DFT results

Calculations on Ta5NbO15 (P1) with PBE (remark: doubtful: it includes the strain energy of another functional's geometry) yield a ΔE_mix vs. Cm Ta2O5 and Cm Nb2O5 of 2.075 meV/atom.